{"formula": "In3AlGa2N6", "sg": "P31m, trigonal", "xc": "LAK", "remark": "doubtful: it includes the strain energy of another functional's geometry", "InAlN2–InGaN2 mixing energy (P3m1 endmembers as reference) [meV atom⁻¹]": -1.214}